- triclinic Pb3HgTe4 in P1: SCAN (remark: doubtful: it includes the strain energy of another functional's geometry) formation energy -0.29 eV/atom
- triclinic C4H10Br2CuN10 in P-1: rVV10 (remark: doubtful) harmonic average of the effective mass of holes over crystal directions 5.340 m0
- rhombohedral Cd5Mg3Se6Te2 in R3m: CAM-B3LYP computed electronic band gap 3.42 eV
- rhombohedral BaNbP2 in R-3m: rev-vdW-DF2 minimum optical phonon frequency ω_min at the Γ point (imaginary modes negative) 82.35 cm^-1